Calculated properties

When monoclinic B₄N₂AsP in Pm (under an applied pressure of 3 GPa) is calculated with DFT-PBEsol, the volume is 8.8 Å³/atom.
We ran DFT-r2SCAN on monoclinic ordered Hf₀.₅Zr₀.₅O₂ in Pc and found that its lowest optical phonon at the zone centre (negative if imaginary) is 125.6 cm⁻¹, its mean electronic relative permittivity is 4.871 and its long-wavelength refractive index (mean over directions) is 2.207.
When tetragonal Rb₂Ca₂SbBi in P4mm (uniaxial strain ε = +3% along [100]) is calculated with r2SCAN+D4, the static permittivity is 11.3.
We ran r2SCAN+D3(BJ)-ATM on orthorhombic MgRb₂CsI₅ in Immm and found that its volume is 45.9 Å³/atom.
When rhombohedral Pt₃Sc₄ in R3̄m is calculated with DFT-PBEsol, the phonon-limited resistivity at 300 K is 36.5 μΩ cm.
We ran r2SCAN+rVV10 on tetragonal Sc₂Sr₃O₆ in I4/mmm ((001) plane strained biaxially by -1.2%) and found that its energy relative to the unstrained cell is 3.397 meV/atom and its mean in-plane stress, positive in tension is -3.097 GPa.
When rhombohedral AlAgAu₂ in R3̄m is calculated with MACE-MPA-0 (machine-learned potential), the energy of formation is -0.19 eV/atom.
We ran DFT-PBEsol on B2PSb in R3m (+0.5% uniaxial strain along [0001]) and found that its volume is 14.8 Å³/atom.